BaF₂ (Fm3̄m), fluorite-type structure, in shear on (111) along [11-2], other stresses relaxed by r2SCAN (remark: past the peak, where the crystal may have given way; past the first instability in r2SCAN) -> relative change in shear-plane spacing at 35.9% shear strain 11.6 %
Mo₅Si₃ (I4/mcm), W5Si3-type structure, in shear on (110) along [1-11], other stresses relaxed by r2SCAN -> relative change in shear-plane spacing at 21% shear strain 3.1 %, relative change in shear-plane spacing at 24.5% shear strain 4.3 %, relative change in shear-plane spacing at 26.2% shear strain 5.0 %